Computed values

Calculations on rhombohedral K2BiSbO6 (space group R3, no. 146) (-4.5% equibiaxial strain in (10-10), other strain components zero) with PBE0@PBE yield a calculated bandgap energy of 3.96 eV.
With HSE06@PBE, we obtain for Na2SeO3 (space group P321) (+2.25% biaxial strain in the (0001) plane) a calculated bandgap energy of 5.36 eV.